According to RPBE on r²SCAN+rVV10 geometries, a shorted thin-film capacitor of wurtzite-structured Al₀.₈₆Sc₀.₁₄N(0001) with N-terminated NbN(111) as top and bottom electrodes (8 cation planes thick, ordered alloy with zigzag chains of the rarer cation, rock-salt NbN strained to fit the film, single domain) (remark: the same calculation in HSE06 missed its lab check; an electrode reconstructed; an interface reacted) has an electron barrier height for polarization directed away from the interface of 2.83 eV, an electron injection barrier at the electrode to which the polarization points of 2.26 eV, a Φ_p (P pointing away from the interface) of 0.43 eV and an E_F − E_V at the interface that the polarisation points towards of 0.99 eV. According to rev-vdW-DF2, the band of the Rh-O stretch of O bonded to Mo and Rh (one mode per cell) at the reacting site after the step MoO2Cl* → MoO2* + Cl* (earlier: MoO2Cl2 dissociates at its bond to Cl) on adsorbate-free Rh(111) (1.0 nm² cell) (remark: not checked against measurements; the product may have lower forms) has an IR band intensity per simulation cell (electric field along the surface normal) of 4.7 km/mol.